PBEsol gives CdFeSe2 (No. 8) a formation energy of -0.2 eV per atom. MACE-MPA-0 (machine-learned potential) predicts that YInOSe (R3m) has a formation energy of -1.9 eV per atom. MACE-MPA-0+D3(BJ) (machine-learned potential) predicts that BiSeCl (No. 62) has a formation energy of -0.8 eV per atom. revPBE gives Hf2ZrSiO8 (No. 119) (remark: doubtful: it includes the strain energy of another functional's geometry) a formation energy of -3.0 eV per atom.